First-principles data

Crystal & Space group & Functional & Remark & Result & expt. \\
\hline
K$_{3}$CaMgSbO$_{6}$ & C2 & HSE06 & - & computed minimum direct energy gap 4.93 eV & - \\
Hg$_{3}$O(SO$_{4}$) & Cm & r2SCAN & - & computed minimum direct energy gap 2.49 eV & - \\
SO$_{3}$I$_{2}$Cl & P$\bar{1}$ & HSE06+D3 & - & computed minimum direct energy gap 1.45 eV; decomposition energy (negative if stable) 51 meV atom⁻¹ & - \\
NaGaSiS$_{4}$ & I222 & HSEsol & - & computed minimum direct energy gap 3.79 eV; density ρ 2.61 g/cc; decomposition energy (negative if stable) 10 meV atom⁻¹ & - \\
RaSrI$_{4}$ & P2$_{1}$ & HSEsol & - & computed minimum direct energy gap 4.68 eV; density ρ 5.05 g/cc & - \\
TlAuTe$_{3}$ & C2/c & HSE06 & - & computed minimum direct energy gap 1.34 eV & - \\
Li$_{5}$NBr$_{2}$ & P4/mmm & HSE06 & - & computed minimum direct energy gap 1.66 eV & - \\
Ba$_{10}$Tb$_{6}$O$_{15}$I$_{8}$ & Pmmm & HSE06 & 4f levels left out & computed minimum direct energy gap 4.10 eV & - \\
Ni2In-type SrF$_{2}$ & P6$_{3}$/mmc & r²SCAN0 & - & computed minimum direct energy gap 9.71 eV; density ρ 5.04 g/cc; decomposition energy (negative if stable) 145 meV atom⁻¹ & SrF2 (Fm-3m): density = 4.24 g/cm³ (theoretical full density) \\
Cs$_{2}$AlH$_{2}$(BH$_{4}$) & Cmcm & HSE06 & - & computed minimum direct energy gap 1.32 eV & - \\
B$_{3}$C$_{2}$N$_{3}$ & Imm2 & r²SCANh & - & computed minimum direct energy gap 2.40 eV; density ρ 2.19 g/cc & - \\
ZnPt3O6 & Cmmm & HSE06 & - & computed minimum direct energy gap 1.29 eV & - \\